Simulation summary

formula & case & theory & remark & Sn p level centre in the valence band, measured from the valence-band maximum [eV] & bottom of the Sn p level in the valence band (above the valence band edge) [eV] & tin p band top in the valence band above the valence band edge [eV] & occupancy of the Sn-derived p level in the VB [%] & share on Sn of the Sn p level in the valence band [%] \\
\hline
diamond (Fd-3m structure) in which tin substitutes for 3.12% of the carbon atoms (5.5×10²¹ impurities per cubic centimeter) & periodic array of neutral dopants, at the undoped r2SCAN lattice, no spin-orbit coupling & HSE06 on r²SCAN geometries & not checked against measurements & -1.17 & -1.31 & -1.07 & 100 & 28 \\